DFT results

crystal	symmetry	functional	polycrystalline shear modulus in the Voigt-Reuss-Hill approximation [GPa]	E$_{VRH}$ [GPa]	elastic constant C$_{11}$ [GPa]	elastic constant C$_{12}$ [GPa]	elastic constant C$_{44}$ [GPa]	ν$_H$
NbIrCu$_4$ intermetallic	#216	HSE06 hybrid DFT	85.13	225.0	356.4	137.1	71.82	0.322